HSE predicts that a (101̄0)-oriented surface of Cs1 I3 V1 (P6₃/mmc, no. 194) (20.7 Å film) (remark: not the ground state) has a largest local spin magnetic moment μ_spin of 2.817 μB.

r²SCAN gives a neutral Cr vacancy in Cr1 Mo2 N2 Ta1 (P4mm, no. 99) (24-atom cell, from the pure elements) an E_f of 1.22 eV.

r²SCAN+rVV10 gives an Ag substitutional on Ir in Ba1 Cu1 Ir1 Ni1 (R3m, no. 160) (1 in 8) a ΔE_sub of 0.43 eV.

HSE predicts that Ag5 Cu4 (P31m, no. 157) has an electronic DOS in a window of about ±0.4 eV centered on the Fermi energy of 0.212 states/eV per atom.

LDA predicts that an In substitutional on Ga (5-fold site) in Ga6 La1 (P4/nbm, no. 125) (1 in 24) has an electronic DOS in a window of about ±0.4 eV centered on the Fermi energy of 0.240 states/eV per atom.

LDA gives Ba1 Ge1 Rh1 Sr1 (R3m, no. 160) an electronic DOS in a window of about ±0.4 eV centered on the Fermi energy of 0.934 states/eV per atom.

SevenNet-0 (machine-learned potential) gives Ba1 F6 Rb1 Rh1 (F4̄3m, no. 216) a B_0 of 37 GPa.

GGA-PBEsol predicts that a neutral Se antisite on the Rh site in Na1 Rh1 Se2 (R3̄m, no. 166) (28-atom cell, from the pure elements) has an E_f of 1.84 eV.

GGA-PBEsol gives Nb6 Ti2 Zr1 (C2/m, no. 12) an electronic DOS in a window of about ±0.2 eV centered on the Fermi energy of 1.634 states/eV per atom.

rVV10 gives Ge2 S1 Se1 (P3m1, no. 156) an electronic DOS in a window of about ±0.4 eV centered on the Fermi energy of 0.059 states/eV per atom.

r²SCAN predicts that a (100)-oriented surface of Bi1 Sc5 (Cmmm, no. 65) (4.5 Å film) has an E_surf of 1.07 J/m².

HSE predicts that a (110)-oriented surface of Cs2 F6 Ir1 K1 (Fm3̄m, no. 225) (9.6 Å film) has a valence band maximum below the vacuum level of 5.05 eV.

r²SCAN predicts that Os1 S4 W3 (P1̄, no. 2) has a B_0 of 154 GPa.

r²SCAN+D3(BJ) predicts that W substituting for Nb in PdNb2S6 (C2/m) (1 in 6) has a lattice constant a of 11.84 angstrom, a lattice constant b of 3.258 angstrom, a c-axis lattice parameter of 9.894 angstrom, a ⟨d_NN⟩ (dopant site, 7-fold coordination) of 2.452 angstrom and a per-atom volume change ΔV/V_0 of -0.755 %.

HSE gives a Si substitutional on Nb in anti-NiAs-type niobium(III) nitride (1 in 18) a ΔE_sub of 4.89 eV.

PET-OMat-S (machine-learned potential) predicts that Cu1 In1 Mg1 Te3 (Cm, no. 8) has a B_0 of 39 GPa.